First-principles data

- diamond cubic silicon (No. 227), Sc interstitial, charge +2, spin 1/2, about C3v symmetry, nucleus: Si with 4 Si at 2.35 to 2.36 Å, 4.55 Å from the atom with the most spin, mean of 3 alike: DD-PBE0 on HSE06 geometries net spin within the atom's Voronoi cell 0.005 electrons